At the r²SCAN level, an O atom (bonded to 1 Ga and 2 Zn; 3.03 Å from the defect) at an O vacancy holding one H (charge +1; as H on metal; the missing O was bonded to 1 Ga and 3 Zn; nearest metals Zn at 1.7 Å, Zn at 1.9 Å, Zn at 2.2 Å, Ga at 2.9 Å and Zn at 2.9 Å) in amorphous 1:3:6 indium-gallium-zinc oxide (remark: not checked against measurements; a learned potential made the glass; without the cell's charged background, about 0.2 eV higher per unit of positive charge; with the core hole its sign may differ) shows an initial-state O 1s core-level binding energy shift relative to the O average in the defect-free film of -0.16 eV and a change in the atom's initial-state O 1s binding energy on introducing the defect of 0.16 eV.
At the B2GP-PLYP-D3(BJ)//ωB97X-D3(BJ) level, the gas-phase dissociative ionization e⁻ + Ru(CO)3(NCMe) → Ru(CO)3 + MeCN⁺ + 2 e⁻ (NCMe: acetonitrile) (remark: not checked against measurements) shows a thermochemical threshold at 0 K of 13.64 eV.
According to r²SCAN, polar orthorhombic (Pca21) HfO2 ((011) film at -1% biaxial strain, uniform polarization reversal with oxygen crossing the cation planes, through Pbcm) (remark: not checked against measurements) has a ferroelectric switching energy barrier of 181.7 meV per formula unit and a Ps along c (ΔP/2) of 68.2 μC/cm².
According to PBEsol on r2SCAN geometries, an isolated Al atom dissolved in borosilicate glass (B/Si = 4/15) (energetically preferred site of each cell, arithmetic mean over cells) (remark: not checked against measurements; the glass is a bond-switching model) has a transition level ε(3+/+) measured from the VBM of 1.21 eV and a transition level ε(+/0) measured from the VBM of 3.74 eV.
At the scalar-relativistic Hartree-Fock level, the isolated neutral As–Bi diatomic system (zero of energy at infinitely separated atoms, lowest electronic state obtained) (remark: not checked against measurements; lacks spin-orbit coupling, which matters here) shows an interatomic potential energy U(r) at r = 1.1 Å of 154.4 eV, an interatomic potential energy U(r) at r = 1.2 Å of 100.5 eV, an interatomic potential energy U(r) at r = 1.3 Å of 66.39 eV, an interatomic potential energy U(r) at r = 1.4 Å of 44.12 eV, an interatomic potential energy U(r) at r = 1.5 Å of 29.23 eV and an interatomic potential energy U(r) at r = 1.6 Å of 19.11 eV.
At the transition-state theory on ωB97M(2)//PBE0-D3(BJ) level, the gas-phase reaction SiH3(OiPr) → SiH3(OH) + propene (remark: not checked against measurements) shows a base-10 logarithm of the high-pressure limiting rate constant (in s⁻¹) at 200 °C of -14.5, a base-10 logarithm of the high-pressure limiting rate constant (in s⁻¹) at 300 °C of -9.6 and a base-10 logarithm of the high-pressure limiting rate constant (in s⁻¹) at 400 °C of -6.1.
According to LAK on r2SCAN geometries, an O atom (neighbours Zn at 2.03 Å (which has 4 O), Zn at 2.08 Å (4 O), In at 2.25 Å (5 O), In at 2.26 Å (6 O); 2.56 Å from the defect) at interstitial H (charge 0; as H on metal; nearest metals Zn at 1.7 Å, Zn at 2.0 Å, Zn at 2.5 Å, In at 2.6 Å and Zn at 3.0 Å) in amorphous 5:1:6 indium-gallium-zinc oxide (remark: a learned potential made the glass; the structure isn't a minimum in HSE06; this form is never the stable one in HSE06) has a local s spin magnetization inside the PAW sphere of 0.003 electrons and an atomic p spin population (PAW sphere) of 0.069 electrons.
At the HSE06 + Boltzmann transport with a constant mean free path level, Zr5Sn3P [P6_3/mcm, No. 193] (r2SCAN-relaxed structure) (remark: the same calculation in r2SCAN missed its lab check; a component's sign depends on the scattering that is assumed) shows an ordinary RH at 295 K (H ∥ a, low-field limit, negative if electron-like) of 8.53 ×10⁻¹⁰ m³/C, an ordinary part of the weak-field Hall coefficient at 295 K for H//c (RH < 0 if electron-like) of 0.609 ×10⁻¹⁰ m³/C and an ordinary Hall coefficient R0 in the weak-field limit at 295 K, averaged over directions (negative for electron-like carriers) of 5.89 ×10⁻¹⁰ m³/C.
According to r²SCAN, the C_O defect in rock-salt MgO (charge q = 0, 2S = 2) has a C self-force constant along the softest principal axis of 14.0 eV/Å², an intermediate principal on-site spring constant k_mid of carbon of 14.0 eV/Å² and an on-site force constant of C along the stiffest direction of 16.4 eV/Å².
At the DFT-LDA level, monoclinic (P21/c) ZrO2 with Y on 12.5% of the cation sites and Ta on 12.5% of the cation sites (stress-free, one quasi-random Zr24Y4Ta4O64 cell) (remark: not checked against measurements) shows an orientationally averaged ε∞ of 5.29.
According to r²SCAN, an In atom (neighbours O at 2.11, 2.18, 2.23, 2.23, 2.27 and 2.27 Å; nearest metal In at 3.15 Å; 4.1 Å from the defect) at an O vacancy (charge +1; the missing O was bonded to 2 In, 1 Ga and 1 Zn; nearest metals Ga at 1.8 Å, In at 2.3 Å, In at 2.4 Å, Zn at 2.5 Å and Ga at 3.2 Å) in amorphous In-Ga-Zn oxide (In:Ga:Zn = 2:1:3) (remark: a learned potential made the glass; it may ionize in a larger cell; this form is never the stable one in HSE06) has a local s spin magnetization inside the PAW sphere of 0.006 electrons, an atomic p spin population (PAW sphere) of 0.000 electrons and a d-orbital spin population in the atom's PAW sphere of 0.000 electrons.
At the HSE level, the F_O defect in hexagonal La2O3 [P-3m1, No. 164] (charge 0, spin 1/2, on the O site with 6 La at a mean 2.73 Å, about C3v symmetry, nucleus: La with 7 O at 2.31 to 2.76 Å, 3.97 Å from the atom with the most spin, mean of 3 alike) (remark: this charge is never the stable one; the defect's images may have set the spin's place) shows a Voronoi spin population of the atom of 0.005 electrons, a d-orbital spin population in the atom's PAW sphere of 0.003 electrons and an atomic f spin population ρf (PAW sphere) of 0.002 electrons.
According to r2SCAN-D4/SMD//B3LYP-D4, the Zr-N bond-breaking reaction in wet etching of an oxidized zirconium nitride surface (modeled as the cluster Zr(OH)3-NH2) by aqueous OH⁻ (microsolvated by 3 additional H2O, c(etchant) = 1 mol/L, bond hydrolysis) (remark: this method missed its lab check; includes the metal's uptake of water; the metal may hold too few waters) has a Gibbs free energy of the reactant complex relative to the separated reactants at 25 °C of -117.3 kJ/mol, a Gibbs free energy of activation for Zr–N bond cleavage at 25 °C relative to the separated reactants of -81.4 kJ/mol and a Gibbs energy ΔG of the post-reactive complex relative to the reactants at infinite separation (25 °C) of -108.7 kJ/mol.
At the PBE0-D3(BJ) on r2SCAN+rVV10 geometries level, the reaction Ti-O + H2O → Ti-OH + H-O of one molecule with one Ti-O bond in non-crystalline SrTiO3 (for cleavage of one typical 1.78 Å bond between the Ti under attack (bound to 4 O) and the departing O (bound to 1 Ti and 3 Sr, at 99°, 108° and 133° to that bond)) (remark: the same calculation in r2SCAN+rVV10 missed its lab check on reaction energies; a learned potential made the glass; other bonds change too; the search is unsure in glasses with a metal; the attacked bond doesn't fully break) shows a reaction energy relative to the gas-phase molecule and the pristine glass (negative = exothermic) of -0.10 eV.
According to ωB97M-V//r2SCAN+rVV10, the etch step (*Cl)2(*O)(*OH)TiCl2 → the surface without it + TiCl4(g) (TiCl4 leaving; once the site has reacted with 4 HCl) on anatase TiO2(101) without adsorbates (surface unit cell of 1.16 nm²) (remark: not checked against measurements; the saddle covers only part of the step; the saddle may be that of another motion) has an energy barrier of 1.23 eV, an Ea,rev (from the adsorbed products) of 0.08 eV and an overall activation barrier including product desorption (maximum energy increase from any state to a subsequent one) of 1.86 eV.
According to PBEsol on HSE06 geometries, the H_i-Ag_Si associate in c-Si (charge +1, spin 1/2, about C1 symmetry, nucleus: Ag with 1 H at 1.77 Å and 4 Si at 2.40 to 2.77 Å, part of the defect, 2.52 Å from the atom with the most spin) has a Voronoi spin population of the atom of 0.108 electrons.
At the r2SCAN-D4//ωB97X-D3(BJ) level, the O-loss channel forming ZrH⁻ in DEA to gaseous Zr(O)H (remark: not checked against measurements) shows a thermochemical threshold at 0 K of 7.27 eV.
At the B2GP-PLYP-D3(BJ)//ωB97X-D3(BJ) level, gaseous Pt(OAc)2 (name: bis(acetato)platinum) (remark: not checked against measurements) shows a vertical IP of 8.97 eV, an adiabatic ionization potential of 8.80 eV, an adiabatic electron affinity of 1.44 eV and a vertical detachment energy of the anion of 3.61 eV.
According to GGA-PBEsol, ZrRu3C [Pm-3m, No. 221] (r2SCAN-relaxed structure) has a ρ₀λ product (constant mean free path approximation) of 15.8 ×10⁻¹⁶ Ω m².
According to rev-vdW-DF2, the reaction cyclo[C(CH2)CCCHCH]* → CH2C(C)CHCHC* on Sc/Si-terminated ScSi(010) (axes c < a < b) (remark: not checked against measurements) has a surface reaction energy ΔE, each adsorbate in its own cell of 0.51 eV.
At the HSE06 on r2SCAN geometries level, an O atom (bonded to 2 In, 1 Ga and 1 Zn at 1.88 to 2.35 Å) in low-density non-crystalline InGaZnO4 (mass density 5.53 g/cm³) (melt-quench model no. 7, without defects) (remark: such values missed their lab check; a learned potential made the glass) shows a C_Q (e²qQ/h) of ¹⁷O of -2.65 MHz.
According to detailed balance with unit sticking on RPBE//rev-vdW-DF2, C2H4 adsorbed on Mo/N-terminated β-Mo2N(001) (remark: the same calculation in rev-vdW-DF2 missed its lab check on binding energies) has a base-10 logarithm of the desorption rate constant in s⁻¹ at 200 °C of 11.1, a base-10 logarithm of the desorption rate constant in s⁻¹ at 300 °C of 12.1 and a base-10 logarithm of the desorption rate constant in s⁻¹ at 400 °C of 12.7.
At the GGA-PBEsol level, the band of the antisymmetric C-H stretch of CH3 bonded to N (the lower in wavenumber of 2 such; one mode per cell) at the reacting site after the step O-H* + SiMe3(NMe2) → O-SiMe2(NMe2)* + CH4 on OH-terminated amorphous SiO2 (4.1 OH nm⁻²) (1.5 nm² supercell) (remark: not checked against measurements; one small patch, and a learned potential made the glass; the product may have lower forms; rough, from few k-points) shows an IR intensity per cell summed over both in-plane directions of 45 km/mol.
At the transition-state theory with Eckart tunneling on CCSD(T)//ωB97X-D3(BJ) level, the gas-phase insertion SiHCl3 + SiF2 → SiHCl2SiClF2 (remark: the same calculation in ωB97M-V missed its lab check on rates; may be far slower at low pressure) shows a log₁₀ of the second-order rate constant (cm³ molecule⁻¹ s⁻¹) in the infinite-pressure limit at 100 °C of -25.2, a log₁₀ of the second-order rate constant (cm³ molecule⁻¹ s⁻¹) in the infinite-pressure limit at 200 °C of -23.0, a log₁₀ of the second-order rate constant (cm³ molecule⁻¹ s⁻¹) in the infinite-pressure limit at 300 °C of -21.5 and a log₁₀ of the second-order rate constant (cm³ molecule⁻¹ s⁻¹) in the infinite-pressure limit at 400 °C of -20.4.
According to scalar-relativistic CCSD(T), the isolated neutral Br–Ta diatomic system (CM-frame energies, classical scattering off the repulsive wall of the lowest electronic state found) (remark: not checked against measurements; less sure, as one determinant describes the pair poorly) has a diffusion cross-section Q⁽¹⁾ at E = 100 eV of 4.94 Å², a diffusion cross-section Q⁽¹⁾ at E = 300 eV of 3.13 Å² and a diffusion cross-section Q⁽¹⁾ at E = 1000 eV of 1.75 Å².
According to r2SCAN+rVV10//rev-vdW-DF2, the surface reaction CH3NCH2_ads → CH3NCH_ads + H_ads on TiN(100), N/Ti termination (remark: the same calculation in rev-vdW-DF2 missed its lab check) has a transition-state energy relative to the adsorbed reactant of 1.11 eV and a transition-state energy referenced to the vapour-phase reactant of -0.05 eV.
According to r2SCAN+rVV10, the 180° domain wall on (11-20) in wurtzite Al0.417Ga0.583N (the armchair inversion boundary, one random arrangement of 240 sites) has a d_mean(Al) inside a domain of 1.891 angstrom, a d_mean(Ga) inside a domain of 1.943 angstrom, an average aluminum bond length at the domain wall of 1.885 angstrom and an average gallium bond length at the domain wall of 1.937 angstrom.
According to GGA-PBEsol, diffusion of the interstitial C in bulk L12 Al3Sc (remark: not checked against measurements) has an E_mig of 1.91 eV.
According to scalar-relativistic LDA, an isolated pair of neutral H and Ca atoms (lowest electronic state found, head-on collision, by centre-of-mass energy) (remark: not checked against measurements) has a r_min(E = 1000 eV) of 0.1343 angstrom and a r_min(E = 3000 eV) of 0.0637 angstrom.
At the HSE level, Al on Ga's site with added H near the interface of amorphous Al2O3 on amorphous InGa3Zn2O8 (2.1 Å into the amorphous InGa3Zn2O8 from interface 1) (remark: one site in one model; shallow levels aren't counted) shows a stable charge state q for any EF in the a-InGa3Zn2O8 gap of 1 e.
At the r²SCAN level, interstitial oxygen in amorphous gallium zinc oxide (Ga:Zn = 5:1) (at a site where it rests at charge 0 as a peroxide ion, with O bonded to Ga at 1.94 Å, Ga at 2.27 Å, and O bonded to Ga at 1.92 Å, Zn at 2.25 Å, Ga at 2.32 Å) (remark: a learned potential made the glass; not checked against measurements, and a related check on crystals missed; a single hole may be bound too weakly; one site in one model) shows an effective U of the defect of 0.27 eV.
According to HSE06//r2SCAN+rVV10, HF-modified wurtzite ZnO(10-10) (3.0 molecules/nm² adsorbed on the clean surface) (surface unit cell of 1.34 nm²) has a vacuum-referenced valence-band maximum (VBM) of the slab of -7.94 eV and a CBM of the slab vs. vacuum of -5.33 eV.